First-principles data

Task: estimate the r2SCAN+rVV10 result for Ga(NEt2)3 adsorbed on hydroxylated α-Al2O3(0001), with 15.3 bridging OH per nm² (non-dissociative adsorption, θ = 0.73 nm⁻²) (remark: a bond of the surface opens).
Answer: shortest bond from adsorbate Ga to surface O 2.04 angstrom, closest H···N hydrogen-bonding contact, surface O-H as donor 1.80 angstrom, maximum change in Ga–N bond length upon adsorption 0.111 angstrom, maximum change in C–N bond length upon adsorption 0.031 angstrom and maximum change in C–H bond length upon adsorption -0.010 angstrom